DFT results

Q: What does LDA give for hexagonal Mg7Li (P-6m2) (with +0.5% equibiaxial strain applied parallel to (0001))?
A: The density of states within about 0.4 eV of the Fermi level is 0.391 states/eV per atom.

Task: estimate the GFN1-xTB (tight binding) result for a two-dimensional crystal of ordered Zr0.5Ti0.5Se2 (remark: doubtful: the average over energy may be far from the value at the Fermi level itself, and can even change the other way).
Answer: density of states within about 0.4 eV of the Fermi level 0.927 states/eV per atom

Task: estimate the PBEsol result for orthorhombic WLaB4 (Cmmm).
Answer: density of states within about 0.4 eV of the Fermi level 0.148 states/eV per atom

Task: estimate the SCAN result for Cl_C (next to 5 Ti and 1 Zr) in tetragonal ZrTiCN (P4mm) (1 out of 8).
Answer: density of states within about 0.4 eV of the Fermi level 0.323 states/eV per atom

Q: What does PBEsol give for InGa2As2Sb (P3m1) (remark: doubtful)?
A: The density of states within about 0.4 eV of the Fermi level is 0.048 states/eV per atom.

Q: What does r²SCAN give for neutral V_Ge in hexagonal Ir3LaGe2 (P6/mmm) (36 atoms per supercell)?
A: The density of states within about 0.4 eV of the Fermi level is 0.387 states/eV per atom.

Task: estimate the r²SCAN result for Ga_Si in rhombohedral MoSiC2 (R3m) (1 out of 7) (remark: doubtful: the average over energy may be far from the value at the Fermi level itself, and can even change the other way).
Answer: density of states within about 0.4 eV of the Fermi level 0.376 states/eV per atom

Task: estimate the LAK result for A15 Nb3Pb (Pm-3n) (remark: doubtful).
Answer: density of states within about 0.4 eV of the Fermi level 0.955 states/eV per atom

Task: estimate the PBEsol result for hexagonal Co3Si (P63/mmc).
Answer: density of states within about 0.4 eV of the Fermi level 1.318 states/eV per atom

Q: What does LDA give for O substituting for N (site 4 of 4) in WMoN2 (P3m1) (1 in 16)?
A: The density of states within about 0.4 eV of the Fermi level is 0.412 states/eV per atom.

Q: What does WC give for P_Si in rhombohedral TaSiC2 (R3m) (1 out of 7)?
A: The density of states within about 0.4 eV of the Fermi level is 0.377 states/eV per atom.

Task: estimate the LDA result for Te_As (5-fold site) in monoclinic ordered W0.5Mo0.5PAs (Cm) (x_Te = 25%).
Answer: density of states within about 0.4 eV of the Fermi level 0.341 states/eV per atom

Q: What does r²SCAN give for In_Si in orthorhombic PtSi (Pnma) (x_In = 25%)?
A: The density of states within about 0.4 eV of the Fermi level is 0.210 states/eV per atom.

Q: What does PBE give for a neutral Be-on-Ni antisite (12-fold site) in BeNi3Al2 (Cmmm) (24-atom cell)?
A: The density of states within about 0.4 eV of the Fermi level is 0.423 states/eV per atom.

Q: What does PBE give for neutral V_Cu (site 2 of 4) in orthorhombic SnAlCu6 (Pmm2) (32 atoms per supercell)?
A: The density of states within about 0.4 eV of the Fermi level is 0.297 states/eV per atom.

Q: What does PBE give for Sb substituting for Ge in WGeSi (C2/m) (1 in 12)?
A: The density of states within about 0.4 eV of the Fermi level is 0.209 states/eV per atom.